{"compound": "ZrNi₂Si₂", "space_group": "#139", "method": "WC", "remark": "without LO-TO splitting", "highest zone-center phonon frequency [cm-1]": 509}